Simulation summary

ScMnAl in Imma, neutral Mn-on-Al antisite defect (Mn_Al), vs. pure elements, 36 atoms/cell | r²SCAN (remark: doubtful: the cells may be in different spin or electronic states, so their differences needn't come from the stated change) | formation energy -4.09 eV
Nb₂F₅ in Im-3m, neutral vacant Nb site (Va_Nb), 42-site supercell, μ_Nb at the Nb-rich limit | GGA-PBEsol | formation energy 3.89 eV
Ca₂Ir₂Al₃ in C2/m, neutral Ca-on-Al antisite defect (Ca_Al) (next to 2 Al and 4 Ir), vs. pure elements, 28 atoms/cell | optB88-vdW (remark: doubtful: it includes the strain energy of another functional's geometry) | formation energy 2.13 eV
HfPt₃Se₅Te₃ in P3m1, neutral vacant Te site (Va_Te) (site 2 of 3), vs. pure elements, 36 atoms/cell | r2SCAN+D3(BJ) | formation energy 3.14 eV
KTlAu₂Te₂ in P-3m1, neutral K self-interstitial (Kᵢ), vs. pure elements, 24 atoms/cell | optB88-vdW (remark: doubtful: it includes the strain energy of another functional's geometry) | formation energy -0.17 eV
ZrMoZn4 in F-43m, neutral Zn-on-Zr antisite, 24-atom cell, from the pure elements | BEEF-vdW | formation energy 2.62 eV
LaNi2Al3 in P6/mmm, neutral La vacancy, 36-atom cell, from the pure elements | rev-vdW-DF2 (remark: doubtful: it includes the strain energy of another functional's geometry) | formation energy 4.60 eV
Ba4BiI5 in Immm, neutral Ba vacancy (7-fold site), 30-atom cell, from the pure elements | SevenNet-0+D3(BJ) (machine-learned potential) | formation energy 3.04 eV
NaLiBe₂P₂ in P-3m1, neutral vacant Na site (Va_Na), vs. pure elements, 54 atoms/cell | r²SCAN | formation energy 2.43 eV
lacunar spinel Nb₄GaS₈, neutral vacant Nb site (Va_Nb), vs. pure elements, 26 atoms/cell | r²SCAN (remark: doubtful: it includes the strain energy of another functional's geometry) | formation energy 3.70 eV
Mn₄GeS₈ in R-3m, neutral Ge self-interstitial (Geᵢ), vs. pure elements, 26 atoms/cell | r²SCAN | formation energy 0.15 eV
TiSiO4 in F-43m, neutral Si vacancy, 24-atom cell, from the pure elements | LDA (remark: doubtful: it includes the strain energy of another functional's geometry) | formation energy 17.42 eV
Y2Pt4Al3Ge in P-4m2, neutral Al-on-Pt antisite (site 2 of 3), 30-atom cell, from the pure elements | PET-MAD-S 1.6 (machine-learned potential) | formation energy 1.39 eV
CaIn₆Ga in P4/mmm, neutral vacant Ga site (Va_Ga), vs. pure elements, 32 atoms/cell | GGA-PBEsol | formation energy 0.30 eV
YNb₂Fe₂ in I4/mmm, neutral N at an interstitial site (Nᵢ), vs. pure elements, 25 atoms/cell | HSE06 (remark: doubtful: it includes the strain energy of another functional's geometry) | formation energy -1.50 eV
In₃Ga₄AsSb₆ in P1, neutral vacant Sb site (Va_Sb) (site 2 of 6), vs. pure elements, 28 atoms/cell | optB86b-vdW (remark: doubtful: it includes the strain energy of another functional's geometry) | formation energy 1.78 eV
Zr2Pd2Cu2GaAl in P-4m2, neutral Ga-on-Al antisite, 32-atom cell, from the pure elements | optPBE-vdW (remark: doubtful: it includes the strain energy of another functional's geometry) | formation energy 0.31 eV
TaSn₃S₄Se₄ in P2/m, neutral vacant Se site (Va_Se) (next to 1 Sn and 2 Ta), vs. pure elements, 24 atoms/cell | r2SCAN+D3(BJ) | formation energy 1.82 eV
Heusler ZrAu2In in Fm-3m, neutral Au-on-Zr antisite, 32-atom cell, from the pure elements | r²SCAN | formation energy 2.09 eV
Ba₄Au₂AsP in P2/m, neutral Cu at an interstitial site (Cuᵢ), vs. pure elements, 32 atoms/cell | r2SCAN+D3(BJ)-ATM | formation energy 0.73 eV
Na₃Ca₃InP₄ in P6₃mc, neutral Ca-on-Na antisite defect (Ca_Na), vs. pure elements, 44 atoms/cell | MACE-MPA-0 (machine-learned potential) | formation energy -1.02 eV
Cs4RbKSb2 in P-6m2, neutral K-on-Rb antisite, 32-atom cell, from the pure elements | LDA (remark: doubtful: it includes the strain energy of another functional's geometry) | formation energy 0.01 eV
In₄NP₃ in Pmm2, neutral vacant In site (Va_In) (next to 1 N), vs. pure elements, 32 atoms/cell | r²SCAN | formation energy 4.69 eV
Ir₃Ge in I4/mcm, neutral vacant Ge site (Va_Ge), 32-site supercell, μ_Ir at the Ir-rich limit | r²SCAN | formation energy 2.74 eV
VHf₄TaC₆ in P1, neutral vanadium-on-Hf antisite defect (site 3 of 4), vs. pure elements, 36 atoms/cell | GGA-PBEsol | formation energy 1.77 eV
Mn₂RuC₆N₆ in P-31m, neutral Ru-on-Mn antisite defect (Ru_Mn), vs. pure elements, 30 atoms/cell | PET-OMat-S (machine-learned potential) | formation energy 2.26 eV
Mg₂YSnN in P4/mmm, neutral vacant N site (Va_N), vs. pure elements, 30 atoms/cell | PET-MAD-S 1.6 (machine-learned potential) | formation energy 2.82 eV
Y₂Zn₄GaAl₃ in P-4m2, neutral Ga-on-Al antisite defect (Ga_Al) (4-fold site), vs. pure elements, 30 atoms/cell | r2SCAN+SOC (remark: doubtful: it includes the strain energy of another functional's geometry) | formation energy 0.00 eV
Y8As4PSe3 in R-3m, neutral O interstitial, 32-atom cell, from the pure elements | LDA (remark: doubtful: it includes the strain energy of another functional's geometry) | formation energy -3.55 eV
SnBr₂ in P6₃/m, neutral Sn-on-Br antisite defect (Sn_Br) (2-fold site), 36-site supercell, μ_Sn at the Sn-rich limit | HSE06 (remark: doubtful: it includes the strain energy of another functional's geometry) | formation energy 2.18 eV
Ti₅Sn₂ in C2/m, neutral vacant Sn site (Va_Sn), 28-site supercell, μ_Sn at the Sn-rich limit | PET-OMAD-S (machine-learned potential) | formation energy 3.48 eV
Cr₄AgZnS₈ in I-4m2, neutral Ag-on-Cr antisite defect (Ag_Cr), vs. pure elements, 28 atoms/cell | vdW-DF-C09 (remark: doubtful: it includes the strain energy of another functional's geometry) | formation energy 2.78 eV